Simulation summary

GeS$_{2}$ in non-crystalline form, reaction Ge-S + NH3 → Ge-NH2 + H-S of one molecule with one Ge-S bond, attack on Ge bonded to 4 S, cleaving one typical 2.21 Å bond to S that bridges 2 Ge at 99° by PBE0-D3(BJ) on r²SCAN+rVV10 geometries (remark: a learned potential made the glass) -> theoretical supercell bandgap at the Γ point prior to insertion of the molecule 3.29 eV, theoretical zone-centre energy gap of the cell before the neighbouring molecule reacts 3.33 eV, theoretical HOMO–LUMO gap of the transition-state cell at Γ 3.29 eV, theoretical Γ-point band gap of the product supercell 3.36 eV
Ga$_{2}$O$_{3}$ in non-crystalline form, reaction Ga-O + HCl → Ga-Cl + H-O of one molecule with one Ga-O bond, one bond selected for low TS and product energies, r = 1.79 Å, CN(attacked Ga) = 4 O, CN(leaving O) = 2 Ga, angle at the leaving atom 103° by PBE0-D3(BJ) on r²SCAN+rVV10 geometries (remark: a learned potential made the glass; the molecule falls apart with no barrier; the attacked bond doesn't fully break) -> theoretical Γ-point band gap of the product supercell 4.37 eV